Within r2SCAN, bcc Mo Σ17 (1 -5 5)/(-7 -1 1) asymmetric grain boundary (61.9°) with interstitial C (site ranked 34 of 64 from the most stable by a learned potential, 0.71 solute atoms per nm²) (remark: not checked against measurements; may depend on the cell's size) is found to have a segregation energy, E_seg = E(segregated) − E(most stable site in bulk Mo) of -0.71 eV.